crystal & space group & case & theory & remark & formation energy per atom [eV/atom] \\
\hline
Mg4Pt2AgPd5 & C2/m & - & HSE06 & doubtful: it includes the strain energy of another functional's geometry & -0.67 \\
tetragonal C3 Hf1 Nb1 Ti1 & I4mm & - & r2SCAN & - & -0.97 \\
orthorhombic Ba2 In4 Ir1 Pd1 & Amm2 & - & PBEsol & - & -0.50 \\
orthorhombic Co1 Ge1 Nb1 & Pnma & - & PBEsol & - & -0.55 \\
monoclinic Mo1 Se3 Ta1 Te1 & Cm & - & MACE-MPA-0 (machine-learned potential) & doubtful: it includes the strain energy of another functional's geometry & -0.64 \\
hexagonal Co1 Fe2 Mn1 & P$\bar{6}$m2 & - & PBEsol & - & -0.02 \\
monoclinic Cd2 Hg1 S6 Zn3 & Pm & - & r2SCAN & - & -0.78 \\
hexagonal Ir1 Ru5 & P$\bar{6}$2m & - & HSE06 & doubtful: it includes the strain energy of another functional's geometry & -0.03 \\
Ge2Si5C & Cm & - & PET-OMat-S (machine-learned potential) & - & 0.27 \\
orthorhombic Cl1 I2 Li3 & Imm2 & - & HSE06 & - & -1.59 \\
monoclinic Ag1 Cr4 Se3 Te5 Zn1 & Cm & - & PET-OMat-S (machine-learned potential) & - & -0.34 \\
monoclinic ordered Hf$_{0.5}$Zr$_{2.5}$PAs & Cm & - & MS0 & doubtful: it includes the strain energy of another functional's geometry & -0.98 \\
orthorhombic ordered CsMgZn$_{3}$As$_{0.5}$P$_{2.5}$ & Fmm2 & - & PBEsol & - & -0.39 \\
orthorhombic Ag1 S1 Te1 Y1 & Cmm2 & - & PET-OMat-S (machine-learned potential) & - & -1.11 \\
tetragonal Hf3 Si1 & I$\bar{4}$ & - & HSE06 & doubtful: it includes the strain energy of another functional's geometry & -0.54 \\
monoclinic K3 Sb2 & C2/c & - & r2SCAN & - & -0.55 \\
Ti4MoN4 & I4/m & - & PET-MAD-S 1.6 (machine-learned potential) & - & -1.68 \\
Be2HgZnSeTe3 & Pmm2 & - & PBEsol & - & -0.33 \\
orthorhombic C6 Nb1 Ta2 Ti5 & Amm2 & - & PBEsol & - & -0.80 \\
orthorhombic C2 Si1 Ti4 & Cmcm & - & PBEsol & - & -0.86 \\
tetragonal Ga1 Pt4 Sn1 & P4/mmm & - & PBEsol & - & -0.39 \\
Zr5Te2S2 & C2/m & - & r2SCAN & - & -1.22 \\
monoclinic Pt1 Te6 V2 & C2/m & two-dimensional crystal, number of layers: 1 & rVV10 & - & -0.14 \\
Cr2AsPS8 & Cm & - & SevenNet-0 (machine-learned potential) & doubtful: it includes the strain energy of another functional's geometry & -0.34 \\
hexagonal ordered AlP$_{0.5}$As$_{0.5}$ & P$\bar{6}$m2 & - & PET-OMAD-S (machine-learned potential) & - & -0.32 \\
orthorhombic Co2 Ge6 Ir3 Rh1 Sr3 & F222 & - & MS-PBEl & doubtful: it includes the strain energy of another functional's geometry & -0.59 \\
NiTa2Se6 & C2/m & - & rVV10 & - & -0.59 \\
monoclinic Mo3 Nb2 Ta1 W3 & Cm & - & PET-OMat-S (machine-learned potential) & - & -0.08 \\
Nb2VS6 & Cm & - & LDA & doubtful: it includes the strain energy of another functional's geometry & -1.15 \\
trigonal Co3 Fe2 Pd1 & P3m1 & - & MS-B86bl & doubtful: it includes the strain energy of another functional's geometry & 0.08 \\
orthorhombic C1 Sn3 & Pmmn & - & OFR2 & doubtful: it includes the strain energy of another functional's geometry & 0.56 \\
orthorhombic ordered Cs$_{0.2}$Rb$_{0.8}$Br & Immm & - & r2SCAN & - & -2.09 \\